Calculated properties

- Ga2AlSb3 (Imm2), -3% uniaxial strain parallel to [100]: HSE06@PBE (remark: doubtful: the k-mesh, or the interpolation on it, may be too coarse) calculated band-gap energy 1.01 eV